Computed values

Task: estimate the r²SCAN+D3(BJ)-ATM+SOC result for Ti<sub>Zn</sub> (site 1 of 3) in alpha-P<sub>2</sub>Zn<sub>3</sub> (1/24 substitution).
Answer: ΔE<sub>sub</sub> -0.15 eV

Task: estimate the DFT-r2SCAN result for AsBiLaNi<sub>2</sub> (P4/nmm).
Answer: volume per atom 19.6 Å³ per atom

Task: estimate the DFT-PBEsol result for Cr<sub>3</sub>HfN<sub>7</sub>Ti<sub>3</sub> (I4mm) (remark: not the ground state).
Answer: average DOS within approximately ±0.4 eV of the Fermi level 0.485 states/eV per atom, spin polarization near the Fermi level 19.09 %, isotropic shear modulus μ (Hill approximation) 167.3 GPa, VRH-averaged elastic modulus E 416.9 GPa, C11 499.9 GPa and C12 186.5 GPa

Q: What does DFT-HSE06 give for Vac<sub>Te</sub> (q = 0) (next to 1 V and 2 Zr) in a sheet of Te<sub>4</sub>VZr (36-site supercell) (remark: doubtful)?
A: The net magnetic moment of the simulation cell (spin only) is 10.22 μ_B.

Q: What does DFT-HSE06 give for V<sub>As</sub> (q = 0) (site 6 of 7) in As<sub>7</sub>Ga<sub>6</sub>In (R3m) (42-site supercell)?
A: The computed maximum gap around the Fermi energy is 0.260 eV and the computed energy of the lowest unoccupied state relative to the highest occupied state is 0.000 eV.

Q: What does r²SCAN+SOC give for Ag<sub>Au</sub> in Au<sub>3</sub>La<sub>3</sub>Sb<sub>4</sub> (I-43d) (1/12 substitution) (remark: doubtful: it includes the strain energy of another functional's geometry)?
A: The ΔE<sub>sub</sub> is 0.64 eV.

Task: estimate the PET-OMAD-S (machine-learned potential) result for Hg<sub>Al</sub> (site 1 of 3) in Al<sub>3</sub>As<sub>8</sub>Ga<sub>4</sub>In (Pm) (1/6 substitution).
Answer: ΔE<sub>sub</sub> 1.56 eV

Task: estimate the DFT-HSE06 result for Cu<sub>2</sub>SnZr (P6<sub>3</sub>/mmc) (remark: doubtful: it includes the strain energy of another functional's geometry).
Answer: formation energy per atom -0.34 eV/atom

Task: estimate the DFT (LDA) result for CuNiZr<sub>4</sub>(100) (I422) (t<sub>film</sub> = 6.5 Å).
Answer: average DOS within approximately ±0.2 eV of the Fermi level 1.166 states/eV per atom

Q: What does DFT-r2SCAN give for As<sub>2</sub>Ga<sub>2</sub>In<sub>3</sub>Sb<sub>3</sub>(11-20) (R3m) (t<sub>film</sub> = 4.4 Å)?
A: The EA is 3.68 eV.

Task: estimate the DFT-HSE06 result for the (100) surface of In4AlP3Sb2 (I-4m2) (6.4 Å film).
Answer: VBM depth below vacuum 4.99 eV

Task: estimate the DFT (LDA) result for a neutral Ge vacancy in a sheet of AlGeTe3 (40-atom cell, from the pure elements) (remark: doubtful: it includes the strain energy of another functional's geometry).
Answer: defect formation energy 2.37 eV